According to B3LYP, zincochromite (ZnCr<sub>2</sub>O<sub>4</sub>) (remark: the highest polar mode's) has a long-wavelength transverse optical (TO) phonon frequency of 588 cm^-1.
At the r2SCAN-L level, rock-salt NaBr in Fm-3m shows a long-wavelength transverse optical (TO) phonon frequency of 140 cm^-1. In the lab, it shows a zone-centre TO phonon of 134 cm⁻¹ (infrared reflectivity oscillator fit).
According to DFT-PBEsol, pretulite (ScPO<sub>4</sub>) (remark: the highest polar mode's) has a long-wavelength transverse optical (TO) phonon frequency of 1051 cm^-1.
At the revPBE+D3 level, SrBi2Nb2O9 in Cmc21 (remark: the highest polar mode's) shows a long-wavelength transverse optical (TO) phonon frequency of 864 cm^-1.
At the r2SCAN+D4 level, B1 CdO shows a long-wavelength transverse optical (TO) phonon frequency of 270 cm^-1. As measured, CdO (Fm-3m) has a zone-centre TO phonon of 262 cm⁻¹.
At the HSE06+D3 level, NaCl-type NaI shows a long-wavelength transverse optical (TO) phonon frequency of 138 cm^-1. When it is measured, the zone-centre TO phonon is 117 cm⁻¹ (infrared reflectivity oscillator fit).
According to PBE+U, Li<sub>3</sub>NiCoMnO<sub>6</sub> in C2 (remark: the highest polar mode's) has a long-wavelength transverse optical (TO) phonon frequency of 562 cm^-1.
According to B3LYP, orthorhombic perovskite NdGaO<sub>3</sub> (remark: the highest polar mode's) has a long-wavelength transverse optical (TO) phonon frequency of 564 cm^-1.
According to r2SCAN+D4, galena (PbS) has a long-wavelength transverse optical (TO) phonon frequency of 52.5 cm^-1. In the lab, it shows a zone-centre TO phonon of 67 cm⁻¹ (NaCl type, 77 K).
At the revPBE level, cubic diamond (C) shows a long-wavelength transverse optical (TO) phonon frequency of 1281 cm^-1 and a LO phonon frequency at Γ of 1281 cm^-1. Experiment gives C (Fd-3m) a zone-centre TO phonon of 1333 cm⁻¹ (diamond, 298 K, isotopically enriched 12C, degenerate TO/LO) and a zone-centre LO phonon of 1333 cm⁻¹ (diamond, 300 K).
According to B3LYP, rock-salt EuS in Fm-3m has a long-wavelength transverse optical (TO) phonon frequency of 158 cm^-1. When it is measured, the zone-centre TO phonon is 178.4 cm⁻¹ (cubic, IR measurement).
At the BEEF-vdW level, rock-salt RbI in Fm-3m shows a long-wavelength transverse optical (TO) phonon frequency of 68.2 cm^-1. In the lab, it shows a zone-centre TO phonon of 75 cm⁻¹ (infrared reflectivity oscillator fit).
At the DFT-PBE level, normal spinel ZnFe<sub>2</sub>O<sub>4</sub> (remark: the highest polar mode's) shows a long-wavelength transverse optical (TO) phonon frequency of 464 cm^-1.
According to revPBE, spinel ZnCo<sub>2</sub>O<sub>4</sub> (remark: the highest polar mode's) has a long-wavelength transverse optical (TO) phonon frequency of 596 cm^-1.
At the hybrid DFT (HSE06) level, scheelite-type BaWO<sub>4</sub> in I4<sub>1</sub>/a (remark: the highest polar mode's) shows a long-wavelength transverse optical (TO) phonon frequency of 821 cm^-1.
At the HSEsol level, anatase TiO<sub>2</sub> (remark: the highest polar mode's) shows a long-wavelength transverse optical (TO) phonon frequency of 441 cm^-1.